Compound & Space group & Case & Theory & Remark & Result \\
\hline
molybdenum silicide Mo$_3$Si & Pm$\bar{3}$n, #223 & F$_{\mathrm{i}}$, a further low-energy site, F surrounded by 1 Si and 3 Mo, offset 1.35 Å from the closest undisplaced Si position & r2SCAN & rough, from a coarse k-mesh & defect relaxation volume 11.0 Å³ \\
threefold-coordinated Ge atom with one dangling bond and three O neighbours, near the interface between GeO$_2$ and Ge(001) & - & 3.6 Å deep in a-GeO$_2$, measured from interface 2 & HSE06 & one site in one model & spin-only total magnetic moment of the supercell, charge state +1 0.00 μ_B; length of the shortest bond formed by the Ge atom, with O, charge state +1 1.705 Å; q$_{IAO}$(Ge), charge state +1 1.67 e \\
GaMe2(OiPr) adsorbed on α-cristobalite SiO2(101) with 4.9 single silanols per nm² & - & adsorbed without dissociation, 0.61/nm² & r²SCAN+rVV10 & this method missed its lab check; counts from the monomer, though the vapour can be largely dimers & E$_{slab}$+ads − E$_{slab}$ − E$_{ads}$,free -1.47 eV \\
first transition state in the aqueous cleavage of the Si-C bond of Si(OSiH3)2(OH)-CH3 (a cluster model of a low-k organosilicate) by OH⁻ & - & 3 further explicit waters, etchant at 1 mol/L, associative path; at this point: Si-O forms and H transfer & B3LYP-D4/C-PCM & - & Si–C(leaving group) distance 1.857 Å; imaginary frequency magnitude 129 cm-1; length of the forming Si–O bond 2.454 Å; angle θ between the incipient bond and the bond to the leaving group (LG) 82 degrees \\
the gas-phase dissociation AsH(CF3) → AsH + CF3 & - & - & ωB97M-V//ωB97X-D3(BJ) & not checked against measurements & energy required to break the bond at T = 0 K 2.58 eV \\
gaseous ScCl2(NCO) & - & name: dichloro(isocyanato)scandium & r²SCAN-D4//ωB97X-D3(BJ) & not checked against measurements & VIE 10.45 eV; adiabatic ionization energy 10.35 eV; vertical electron affinity 1.59 eV; adiabatic EA 1.84 eV; vertical detachment energy of the anion 2.15 eV \\
Ni on Mo's site in free-standing monolayer 2H-MoTe2 & - & - & r²SCAN+rVV10 & such values missed their lab check & (2+/+) thermodynamic transition level above the valence band edge -0.53 eV; (2+/+) thermodynamic transition level below the conduction band edge 1.70 eV; position of the +2/+1 defect transition level relative to E$_{vac}$ -5.60 eV; (+/0) thermodynamic transition level above the valence band edge 0.23 eV; (+/0) thermodynamic transition level below the conduction band edge 0.95 eV; position of the +1/0 defect transition level relative to E$_{vac}$ -4.85 eV \\
the reaction CH3OH* → CH3* + OH* on Ni(111) & - & - & rev-vdW-DF2 & - & length of the breaking C-O bond in the transition state 1.95 Å; magnitude of the imaginary frequency at the transition state in the rigid-slab approximation 506 cm-1; q$_{ads}$(TS), net Bader charge -0.21 e; zero-point energy correction to the forward activation energy -0.14 eV \\
HfCp2Cl2 adsorbed on bare β-Mo2N(001) & - & coverage 0.69 per nm², reacted: split into HfC10H10Cl (on Mo) and Cl (on Mo), 1 Hf-Cl bond opened & r²SCAN+rVV10 & this method missed its lab check; the surface is metastable, as it has a lower form; other products may be lower & adsorption energy of the reacted state relative to the gas-phase molecule (negative if exothermic) -2.73 eV \\
the reaction RuCp2* → Ru(cyclo[CCHCHCHCH])(Cp)* + H* on Ru(0001) precovered with 5.0 O per nm² & - & 1.59 nm² cell & r²SCAN+rVV10//rev-vdW-DF2 & the same calculation in rev-vdW-DF2 missed its lab check on clean surfaces' barriers & energy barrier for the surface reaction from the adsorbed initial state 0.31 eV; ΔE$_{TS}$ relative to the clean surface (gas-phase reference for both) 0.18 eV \\
Ti(C2H4)Br3 adsorbed on Al-terminated γ-TiAl(110) & - & - & rev-vdW-DF2 & - & shortest interfacial Ti–Al bond, adsorbate Ti to surface Al 2.71 Å; nearest-neighbour distance from adsorbate Ti to surface Ti 2.76 Å; shortest interfacial Br–Al bond, adsorbate Br to surface Al 2.49 Å; shortest interfacial C–Al bond, adsorbate C to surface Al 2.05 Å; longest titanium-bromine bond length in the adsorbate 2.69 Å; intramolecular Ti–C bond length of the adsorbed species 2.39 Å \\
gaseous C6H5I & - & name: iodobenzene & binary-encounter-Bethe (BEB) theory on Hartree-Fock orbitals with an ωB97M-V threshold & not checked against measurements & total electron-impact ionization cross section Q$_{ion}$(10 eV) 0.336 Å²; total electron-impact ionization cross section Q$_{ion}$(12 eV) 1.60 Å²; total electron-impact ionization cross section Q$_{ion}$(15 eV) 3.78 Å²; total electron-impact ionization cross section Q$_{ion}$(20 eV) 7.47 Å²; total electron-impact ionization cross section Q$_{ion}$(30 eV) 12.6 Å²; total electron-impact ionization cross section Q$_{ion}$(50 eV) 16.6 Å² \\
amorphous Al$_2$O$_3$ with 7.2 OH/nm² & - & reaction MoCl5 → MoCl4* + Cl* at a full inhibitor layer of methanesulfonic acid (bound by MeSO3H + OH* → CH3SO3* + H2O; 3.6 per nm²), less one molecule per cell,, cell footprint 1.11 nm² & r²SCAN+rVV10 & an unconfirmed saddle; one patch of a glass that a learned potential made; the slab has a lower form & Bader partial charge on the reacting Al atom in the transition-state structure 2.58 e; Bader partial charge on the reacting O atom in the transition-state structure -1.33 e; Bader partial charge on the reacting Mo atom in the transition-state structure 2.20 e; Bader partial charge on the reacting Cl atom in the transition-state structure -0.67 e \\
beta-N$_4$Si$_3$ & - & Rh$_{\mathrm{Si}}$, total magnetic moment 0 μB for q = -3 and 1 μB for q = -4 & HSE06 & one charge is never the lowest (negative U); the spin is unsure; an unsure charge correction; such values missed their lab check & emission bandwidth at 0 K for hole capture by a center of charge -4 0.53 eV \\
gas-phase dissociative ionization e⁻ + InMe(dmae) → InMe + dmae⁺ (rearranged) + 2 e⁻ & - & dmae: 2-dimethylaminoethoxo & r²SCAN-D4//ωB97X-D3(BJ) & not checked against measurements & thermochemical threshold at 0 K 7.48 eV \\
pristine W(110) & - & ordered monolayer of the phosphonic acid C12H27O3P (R-PO(OH)2 → RPO3H* + ½ H2, R = dodecyl), grafting density 4.04 molecules/nm², 2 per simulation cell & optB88-vdW on rev-vdW-DF2 geometries & not checked against measurements; noisy by about 0.05 eV & work function of the surface without the monolayer 5.07 eV \\
4H-SiC & P63mc & interstitial H, 4H polytype, charge +1, no free-carrier scattering, 1e20 defects/cm³ & HSE06 (partly with r²SCAN force constants) + T-matrix and Boltzmann transport & the same calculation in r2SCAN missed its lab check on dopants that give free carriers; the defect's scattering is probably a little low; rough, as an atom is too loosely held to be harmonic & average phonon-defect relaxation rate 1/τ at 2 THz, force-constant change only 0.30 ns⁻¹; average phonon-defect relaxation rate 1/τ at 3 THz, force-constant change only 2.7 ns⁻¹; average phonon-defect relaxation rate 1/τ at 4 THz, force-constant change only 28 ns⁻¹; average phonon-defect relaxation rate 1/τ at 6 THz, force-constant change only 100 ns⁻¹; average phonon-defect relaxation rate 1/τ at 8 THz, force-constant change only 34 ns⁻¹; average phonon-defect relaxation rate 1/τ at 12 THz, force-constant change only 60 ns⁻¹ \\
Pca2₁ Hf$_{0.5}$Zr$_{0.5}$O$_2$ with Y on 12.5% and Nb on 12.5% of the cation sites & - & stress-free cell, one SQS of composition Hf$_{12}$Zr$_{12}$Y$_4$Nb$_4$O$_{64}$, uniform +P to -P reversal, polar ↔ spacer layers & r2SCAN & not checked against measurements & energy offset of the reversed-polarization state from the starting state, without dopant migration -7.4 meV per formula unit; P$_s$ = ΔP/2 along the c axis 49.7 μC/cm2 \\
Al(Me-amd)Cl* → Al(Me-amd)* + Cl* on the Al/Ni-terminated NiAl(110) surface & - & Me-amd: N,N'-dimethylacetamidinate & rev-vdW-DF2 & this method puts whole depositions too far uphill & surface reaction energy ΔE, each adsorbate in its own cell 0.57 eV \\
InGaZnO$_4$ in the amorphous phase & - & Zn atom (bonded to 4 O; to 5 O without the defect; 3.55 Å from the defect) at an O vacancy (charge +2; the missing O was bonded to 1 In, 1 Ga and 1 Zn; nearest metals In at 1.7 Å, Zn at 2.1 Å, Zn at 3.0 Å, Ga at 3.1 Å and Ga at 3.4 Å) & LAK on r²SCAN geometries & such values missed their lab check; a learned potential made the glass; includes a lasting rearrangement of the glass & QCC C_Q for Zn-67 -24.7 MHz \\
oxygen interstitial in an ruthenium(0001)/amorphous Al$_2$O$_3$/ruthenium(0001) stack & - & depth in electrode 3.5 Å (from interface 1), sheet density 10.5×10¹³ cm⁻² & r2SCAN & one site in one model; not checked against measurements & formation energy at the Fermi energy of the electrode, using the O$_2$ molecule as the chemical potential reference 0.94 eV \\
intermediate of the gas-phase ligand exchange Mo(N(CH3)2)4 + BH3 → MoH(N(CH3)2)3 + BH2N(CH3)2 & - & singlet, both breaking and forming bonds present & PBE0-D3(BJ)//ωB97X-D3(BJ) (ωB97X-V for some structures) & not checked against measurements & ΔH(298 K) relative to separated reactants -195.3 kJ mol⁻¹ \\
amorphous GaZnO_x (Ga/Zn = 5/1) & - & O atom (neighbours Ga at 1.85 Å (which has 3 O), Ga at 1.91 Å (5 O), Zn at 1.95 Å (4 O); 2.86 Å from the defect) at an O vacancy (charge +1; the missing O was bonded to 3 Ga; nearest metals Ga at 1.7 Å, Ga at 1.8 Å, Ga at 2.3 Å, Ga at 3.4 Å and Ga at 3.4 Å) & HSE06 on r²SCAN geometries & not checked against measurements; a learned potential made the glass; this form is never the stable one in HSE06 & ¹⁷O isotropic hyperfine coupling constant -58.4 MHz; principal ¹⁷O HFCC (smallest in magnitude) -44.0 MHz; ¹⁷O hyperfine tensor eigenvalue of second-largest magnitude -44.8 MHz; largest-magnitude principal value of the ¹⁷O hyperfine tensor -86.4 MHz \\
reaction 2 NiCp(NO)(g) + 2 SiHCl3(g) + H2(g) → Ni2Si(s) + SiCl4(g) + 2 CpH(g) + 2 NO(g) + 2 HCl(g) & - & - & rev-vdW-DF2 & this method missed its lab check, putting depositions too far uphill & reaction energy without zero-point or thermal corrections 1.91 eV; Gibbs free energy of reaction at 200 °C and 1 bar partial pressure of each gas 0.46 eV; Gibbs free energy of reaction at 300 °C and 1 bar partial pressure of each gas 0.16 eV; Gibbs free energy of reaction at 400 °C and 1 bar partial pressure of each gas -0.13 eV \\
CuAl & C2/m & Al vacancy, the 4i Al site whose nearest neighbor is Cu at 2.50 Å, cell with β = 125° & r²SCAN + dilute-defect thermodynamics & not checked against measurements & E$_f$,eff (low T, stoichiometric composition) 1.66 eV \\
single gas-phase pair of neutral B and Os atoms & - & lowest-energy state found, with respect to the isolated atoms & scalar-relativistic MP2 & not checked against measurements; lacks spin-orbit coupling, which matters here & interaction energy at a separation of 0.7 Å 188.7 eV; interaction energy at a separation of 0.8 Å 110.0 eV; interaction energy at a separation of 0.9 Å 64.38 eV; interaction energy at a separation of 1 Å 37.39 eV; interaction energy at a separation of 1.1 Å 19.93 eV; interaction energy at a separation of 1.2 Å 9.359 eV \\
amorphous HfO$_2$ with 6.7 OH groups/nm² & - & N atom (in C11H24HfN3; bonded to H, 2 C and Hf; donating an H bond to O) of reacted HfCp(NMe2)3 (split into C9H17HfN2 (on O) and C2H7N (with H from the slab, with no bond to the surface)), surface coverage 0.84 nm⁻² & r²SCAN on r²SCAN+rVV10 geometries & one small patch, and a learned potential made the glass; other products may be lower & ground-state QTAIM charge of N -1.15 e; Bader charge on N in the core-hole state, including the charge of the hole -1.18 e; number of electrons gained by the adsorbate on core-hole formation from Bader analysis, which overestimates the charge transfer 0.08 \\
gas-phase reaction Cu(hfac)2(SMe2) → Cu(hfac)2 + Me2S & - & hfac: hexafluoroacetylacetonato & PBE0-D3(BJ) & - & reactant Cu-S distance to the leaving group 2.649 Å; cumulative Wiberg-Mayer bond order of the leaving ligand to the remaining fragment 0.13; relaxed force constant of the dissociating bond 25 N/m; q$_{Bader}$(leaving ligand) in the reactant 0.10 e; bond snapping energy (electronic, unrelaxed fragments) 70 kJ mol⁻¹ \\
gaseous WOCl4(AsH3) & - & name: (arsine)tetrachlorooxotungsten & PBE0-D3(BJ)//ωB97X-D3(BJ) & not checked against measurements & VIE 10.12 eV; vertical electron affinity 3.15 eV; adiabatic EA 3.39 eV; vertical detachment energy of the anion 3.60 eV \\
indium adatom on molybdenum (110) & - & - & r²SCAN+rVV10 & this method missed its lab check on metal adatoms & adatom binding energy relative to the free atom (negative = bound) -3.332 eV \\
hafnium zirconium oxide HfZrO$_4$ & P2$_1$, #4 & Y$_{\mathrm{Zr}}$, chemically ordered alloy, growth conditions giving the lowest formation energy, Δμ(Y) = -8.3 eV, Δμ(Zr) = -9.04 eV with respect to elemental Y and Zr & r²SCAN with HSE06 band edges & not checked against measurements & defect formation energy at the valence band maximum (q = +1) 1.27 eV; defect formation energy at the valence band maximum (q = -1) 2.60 eV; formation energy with the Fermi level at midgap -0.25 eV \\
Zr2Ga3 & Fdd2 & r2SCAN structure, axes c < a < b & LAK + Boltzmann transport with a constant mean free path & the same calculation in r2SCAN missed its lab check & apparent carrier concentration from the magnitude of the mean Hall coefficient at 295 K 1.37 ×10²² cm⁻³; 295 K Hall mobility per nm of MFP 2.35 cm²/(V s) \\